First-principles data

[SCAN] RbBiO2 (R-3m): volume = 19 Å³/atom
[AM05] Pd3Ag2Cu7 (P-4m2) (remark: doubtful: it includes the strain energy of another functional's geometry): formation energy = 0.0 eV/atom